La5S6 (C2/m) | r²SCAN+rVV10 | ħω_p: 3.55 eV | √⟨v_F²⟩: 5.38 ×10⁵ m/s | figure of merit ρ<sub>0λ</sub>: 21.6 ×10⁻¹⁶ Ω m² | lowest plasma frequency ω<sub>p</sub>: 3.19 eV | largest intraband plasma frequency: 3.91 eV | product of resistivity and electron mean free path along the most favourable axis: 17.8 ×10⁻¹⁶ Ω m²